Simulation summary

With PBE+D3, we obtain for F4Na3Rb (space group Cmmm, no. 65) (Imma order with 42% unlike pairs) an energy difference ΔE with respect to the Cmmm ordered configuration of -0.036 meV atom⁻¹.

With revTPSS, we obtain for WMo (space group R-3m) (remark: doubtful: it includes the strain energy of another functional's geometry) an energy difference ΔE with respect to the Cmmm ordered configuration of -0.695 meV atom⁻¹.

Calculations on GeO8Si3 (space group Immm, no. 71) with rigid-ion Morse (force field) yield an energy difference ΔE with respect to the Cmmm ordered configuration of -0.193 meV atom⁻¹.

With DFT-LDA, we obtain for W2TeO9 (space group Imma) (Imma order with 44% unlike pairs) (remark: doubtful: it includes the strain energy of another functional's geometry) an energy difference ΔE with respect to the Cmmm ordered configuration of -15.16 meV atom⁻¹.

With DFT (r2SCAN), we obtain for NbW (space group R-3m) (remark: doubtful: it includes the strain energy of another functional's geometry) an energy difference ΔE with respect to the Cmmm ordered configuration of 1.908 meV atom⁻¹.

With DFT-LDA, we obtain for HfN4TiZr2 (space group Imma, no. 74) (Imma order with 46% unlike pairs) (remark: doubtful: it includes the strain energy of another functional's geometry) an energy difference ΔE with respect to the Cmmm ordered configuration of -16.36 meV atom⁻¹.

With PET-OMat-S (machine-learned potential), we obtain for Al2NiRu (space group I4/mmm, no. 139) an energy difference ΔE with respect to the Cmmm ordered configuration of 26.72 meV atom⁻¹.

Calculations on NbMo (space group Pm-3m) with MACE-MPA-0 (machine-learned potential) yield an energy difference ΔE with respect to the Cmmm ordered configuration of -44.32 meV atom⁻¹.

Calculations on TiV3O8 (space group Immm) with PET-OMat-S (machine-learned potential) yield an energy difference ΔE with respect to the Cmmm ordered configuration of -1.467 meV atom⁻¹.

With hybrid DFT (HSE06), we obtain for O8Si3Sn (space group Immm, no. 71) (remark: doubtful: it includes the strain energy of another functional's geometry) an energy difference ΔE with respect to the Cmmm ordered configuration of 9.783 meV atom⁻¹.

With PW91, we obtain for AlN4Y3 (space group I4/mmm, no. 139) (Immm order with 50% unlike pairs) (remark: doubtful: it includes the strain energy of another functional's geometry) an energy difference ΔE with respect to the Cmmm ordered configuration of 7.708 meV atom⁻¹.

With PET-OMat-S (machine-learned potential), we obtain for Mg4S2SeTe (space group P2/m, no. 10) an energy difference ΔE with respect to the Cmmm ordered configuration of -23.91 meV atom⁻¹.